HfSn5C6 (space group P31m) / PET-MAD-S 1.6 (machine-learned potential) / bulk modulus: 136 GPa
Ti2TaNi3Ge3 (space group Amm2) / PET-OMat-S (machine-learned potential) / bulk modulus: 163 GPa